Computed values

germanium (100)-(2×1) surface, dimer dangling bonds each saturated by one H, reaction Ge-H* + Ti(NMe2)4 → Ge-Ti(NMe2)3* + HNMe2 (ligand exchange on a hydrogen-ended surface), 1.28 nm² slab cell | RPBE//r²SCAN+rVV10 (remark: not checked against measurements) | adsorption energy before reaction (negative if bound) 0.55 eV | ΔE_rxn from the separated reactants to the separated products 0.35 eV | reaction energy to the adsorbed product state, referenced to the separated reactants, before desorption 0.91 eV | desorption energy of the volatile product -0.57 eV
Cl-Si(100) surface (2×1, 1 Cl on each dimer atom), etch step (*O)(*Si)(*SiCl)SiCl + HCl(g) → (*O)(*Si)SiCl2 + *SiHCl (HCl breaking the Si-Si dimer bond; O inserted in one of its back bonds), periodic slab with a lateral area of 1.18 nm² | HSE06-D3(BJ)//r²SCAN+rVV10 (remark: not checked against measurements) | reactant adsorption energy (negative if bound) -0.17 eV | reaction energy ΔEr (product relative to isolated reactants) -0.57 eV
GaAs(110) surface without adsorbates, reaction Ga(CH3)3(g) → Ga(CH3)2* + CH3* (dissociative adsorption; Ga(CH3)2 goes to the Sb atom and CH3 to the Ga atom) at two bonded surface atoms (bare Ga and bare Sb), 1.35 nm² slab cell | RPBE//r²SCAN+rVV10 (remark: not checked against measurements) | adsorption energy before reaction (negative if bound) 0.29 eV | ΔE_rxn from the separated reactants to the product 0.07 eV
Si0.5Ge0.5(100)-(2×1), with one Cl on each dimer atom, etch step (*Ge)2SiCl2 + Cl(g) → (*Ge)SiCl3 + *Ge• (Cl• breaking the Si-Ge back bond, from the Si side; once the site has reacted with 1 Cl2), at a site where one Si atom starts bonded to Cl at 2.03, Cl at 2.09, Ge at 2.37, Ge at 2.43 Å, 1.22 nm² cell | RPBE//r²SCAN+rVV10 (remark: not checked against measurements; includes the strain of a crowded layer; one random arrangement of the alloy; without the halogen atom's spin-orbit coupling) | adsorption energy before reaction (negative if bound) -0.32 eV
OH-terminated amorphous SiO₂ (4.1 OH nm⁻²), reaction O-Si(NCO)3* + H2O → O-Si(NCO)2(OH)* + HNCO (co-reactant's ligand exchange; following O-H* + Si(NCO)4 → O-Si(NCO)3* + HNCO; the grafted Si is bonded to one O of the surface), periodic cell with a 1.45 nm² cross section | RPBE//r²SCAN+rVV10 (remark: not checked against measurements; one patch of a glass that a learned potential made) | reactant adsorption energy (negative if bound) -0.15 eV | ΔE_rxn (separated reactants → separated products) -0.44 eV | ΔE_rxn from separated reactants to products still adsorbed on the surface -0.65 eV | energy of desorption of the volatile reaction product 0.22 eV
hydroxylated α-Al₂O₃(0001) surface bearing 15.3 bridging OH per nm², reaction O-H* + Zr(MeCp)2Me(OMe) → O-Zr(MeCp)2(OMe)* + CH4 (first ligand exchange), periodic cell with a 1.37 nm² cross section | HSE06-D3(BJ)//r²SCAN+rVV10 (remark: not checked against measurements) | reactant adsorption energy (negative if bound) -1.13 eV | ΔE_rxn (separated reactants → separated products) -2.01 eV | ΔE_rxn from separated reactants to products still adsorbed on the surface -2.28 eV | energy of desorption of the volatile reaction product 0.27 eV
β-Si₃N₄(0001) with 6.0 × 10^14 cm⁻² NH₂ and 6.0 × 10^14 cm⁻² NH, etch step (*N)2SiF2 + H(g) → (*N)SiF2• + *NH (H• breaking the Si-N back bond, from the N side; once the site has reacted with 1 HF; the site also has a dative bond to *NH2), lateral cell area of 1.50 nm² | rev-vdW-DF2//r²SCAN+rVV10 (remark: not checked against measurements) | adsorption energy before reaction (negative if bound) -0.24 eV
hydroxylated β-Ga₂O₃(010) surface (5.8 terminal OH nm⁻², 5.8 bridging OH nm⁻²), reaction O-SnBr3* + H2O → O-SnBr2(OH)* + HBr (co-reactant's ligand exchange; following O-H* + SnBr4 → O-SnBr3* + HBr; the grafted Sn is bonded to one O and two OH of the surface), 1.37 nm² slab cell | r²SCAN+rVV10 (remark: not checked against measurements) | adsorption energy before reaction (negative if bound) -1.01 eV | ΔE_rxn from the separated reactants to the separated products 0.71 eV | ΔE_rxn from the separated reactants to the separated products, at the most favourable site found 0.43 eV
otherwise unpassivated InP(110) surface, reaction AsH2C(CH3)3(g) + Cl* → AsHC(CH3)3* + HCl(g) (exchange with a surface group; the molecule's H atom bonds to the surface group's Cl atom, and the rest of the molecule stays on the surface) at a surface In atom, with an H-terminated P neighbour, 1.47 nm² supercell | rev-vdW-DF2//r²SCAN+rVV10 (remark: not checked against measurements) | adsorption energy before reaction (negative if bound) -0.89 eV | ΔE_rxn from the separated reactants to the separated products 0.62 eV
InSb(110) surface without adsorbates, reaction PH2C(CH3)3(g) → PHC(CH3)3* + H* (dissociative adsorption; PHC(CH3)3 goes to the In atom and H to the Sb atom) at two bonded surface atoms (bare In and bare Sb), 1.80 nm² slab cell | HSE06-D3(BJ)//r²SCAN+rVV10 (remark: not checked against measurements) | adsorption energy before reaction (negative if bound) -1.26 eV | ΔE_rxn from the separated reactants to the product -0.52 eV
fluorinated monoclinic HfO₂(-111) surface at a F coverage of 18.3 nm⁻², ligand transfer F* + SnCl2 → Cl* + SnFCl, which hands Cl to a top Hf atom (originally bonded to 5 F and 3 O), lateral cell area of 1.31 nm² | r²SCAN+rVV10 (remark: not checked against measurements; the starting site has a lower form; the surface is metastable, as it has a lower form) | adsorption energy before reaction (negative if bound) -1.15 eV | reaction energy ΔE = E(separated products) − E(separated reactants), lowest-energy surface structure found 0.67 eV
hydroxylated (111) surface of bixbyite-type In₂O₃, bearing 3.4 bridging OH groups per square nanometre, reaction O-Sn(iPr)(NMe2)2* + H2O → O-Sn(iPr)(NMe2)(OH)* + HNMe2 (co-reactant's ligand exchange; following O-H* + Sn(iPr)(NMe2)3 → O-Sn(iPr)(NMe2)2* + HNMe2; the grafted Sn is bonded to one O of the surface), 1.78 nm² slab cell | RPBE//r²SCAN+rVV10 (remark: not checked against measurements) | adsorption energy before reaction (negative if bound) -0.13 eV | ΔE_rxn from the separated reactants to the separated products -0.36 eV | ΔE_rxn from the separated reactants to the separated products, at the most favourable site found -0.82 eV | reaction energy to the adsorbed product state, referenced to the separated reactants, before desorption -0.39 eV | desorption energy of the volatile product 0.03 eV
adsorbate-free m-ZrO₂(001), etch step CH2F2(g) → CH2F (on 1 O and 1 Zr) + F (on 2 Zr), with the surface's Zr-O parted (CH2F2 breaking its C-F bond), lateral cell area of 1.07 nm² | ωB97M-V//r²SCAN+rVV10 (remark: not checked against measurements; the surface is metastable, as it has a lower form) | adsorption energy before reaction (negative if bound) -0.79 eV | ΔE from the separated reactants to the product -3.48 eV
clean (100) facet of MgO, etch step CCl4(g) → CCl3 (on 2 Mg) + Cl (on 2 Mg), where the CCl3 is held only through its Cl, with no bond from its C to the surface (CCl4 breaking its C-Cl bond), periodic slab with a lateral area of 1.41 nm² | RPBE//r²SCAN+rVV10 (remark: not checked against measurements) | reactant adsorption energy (negative if bound) 0.26 eV
H-covered (0001) surface of AlN, reaction InCH3(g) + H* → InH(CH3)* (insertion in a surface bond) at a surface Al atom, θ_H = 0.75 ML, cell area 1.00 nm² | RPBE//r²SCAN+rVV10 (remark: not checked against measurements) | adsorption energy before reaction (negative if bound) -1.86 eV
otherwise clean GaN(10-10), reaction N2H4(g) + Cl* → N2H3* + HCl(g) (exchange with a surface group; the molecule's H atom bonds to the surface group's Cl atom, and the rest of the molecule stays on the surface) at a surface Ga atom, a neighbouring N bears H, 1.32 nm² cell | HSE06-D3(BJ)//r²SCAN+rVV10 (remark: not checked against measurements) | adsorption energy before reaction (negative if bound) -2.29 eV | ΔE_rxn from the separated reactants to the separated products 0.54 eV